First-principles data

## bixbyite In2O3 (Ia-3), Mo on In's site next to N on O's site, charge +1, spin 1/2, on the In site with 6 O at a mean 2.19 Å, about C1 symmetry, nucleus: In with 5 O at 2.16 to 2.19 Å and 1 N at 2.40 Å, 3.31 Å from the atom with the most spin
DD-PBE0 on HSE06 geometries results
quadrupolar coupling constant C_Q of ¹¹⁵In: 180 MHz
Voronoi spin population of the atom: 0.001 electrons